DFT results

Y₂Pd₅Ag [#139] by r²SCAN => number of 4d electrons per yttrium atom in filled states 2.0, centre of gravity of the occupied Y 4d states with respect to the Fermi energy -2.97 eV, number of 4d electrons per palladium atom in filled states 9.3, centre of gravity of the occupied Pd 4d states with respect to the Fermi energy -2.89 eV, number of 4d electrons per silver atom in filled states 9.7, centre of gravity of the occupied Ag 4d states with respect to the Fermi energy -5.26 eV
Ca2FeSbO6 [P21/c] by r2SCAN+U => number of 3d electrons per iron atom in filled states 5.6, centre of gravity of the occupied Fe 3d states with respect to the top of the valence band -5.65 eV, number of 5s electrons per antimony atom in filled states 0.6, centre of gravity of the occupied Sb 5s states with respect to the top of the valence band -8.10 eV, number of 5p electrons per antimony atom in filled states 1.1, centre of gravity of the occupied Sb 5p states with respect to the top of the valence band -4.66 eV
BaSrCrAmO₆ [#15] by r2SCAN+U shifted to the HSE06 gap => index of refraction for b-polarized light (589 nm) 2.43, n(589 nm) nearly ⊥ ab 3.82, n(589 nm) at 9° from the a axis 3.92
vacancy-ordered double perovskite Cs2HfBr6 [Fm-3m] by r2SCAN+rVV10 => Cs-site V_zz 0.00 ×10²¹ V/m², Hf-site V_zz 0.00 ×10²¹ V/m², Br-site V_zz 12.7 ×10²¹ V/m², bromine electric field gradient (EFG) asymmetry parameter 0.00, magnitude of the Br quadrupole coupling constant 95.1 MHz, maximum bromine nuclear quadrupole resonance (NQR) frequency 47.6 MHz
TiGeMoO₆ [#163] by r2SCAN+U => Bader volume averaged over Ti sites 6.7 Å³, Bader volume averaged over Ge sites 6.0 Å³, Bader volume averaged over Mo sites 10.7 Å³, Bader volume averaged over O sites 11.6 Å³
PbBiO2Br [Cmcm] by r²SCAN => number of 6p electrons per bismuth atom in filled states 1.4, centre of gravity of the occupied Bi 6p states with respect to the top of the valence band -3.33 eV, number of 2p electrons per oxygen atom in filled states 4.9, centre of gravity of the occupied O 2p states with respect to the top of the valence band -2.57 eV, number of 4p electrons per bromine atom in filled states 5.5, centre of gravity of the occupied Br 4p states with respect to the top of the valence band -1.59 eV
Cs₂RbFe(CN)₆ [#14] by r²SCAN => electron effective mass m_e* at 7° from a 24 mₑ, electron effective mass m_e* at 7° from the (001) normal 33 mₑ, electron effective mass along b 41 mₑ
ordered K₂.₇₅Li₀.₂₅MnO₄ [#121] by r2SCAN+U => electron effective mass along the c axis 23 mₑ